Computed values

Compound  Case  Theory  Remark  Arrhenius activation energy for desorption of the gaseous product at 250 °C [eV]  Base-10 logarithm of the product desorption rate constant in s⁻¹ at 250 °C
amorphous HfO2 substrate (OH coverage 6.7 nm⁻²) on which Mo(CO)6 has reacted to give surface-bound Mo(CO)5 and free CO  reaction Mo(CO)5* + H2 → Mo(CO)4(H2)* + CO, A = 1.19 nm², P = 10 Pa  transition-state theory on ωB97M-V//r²SCAN+rVV10  not checked against measurements; one patch of a glass that a learned potential made  0.29  11.6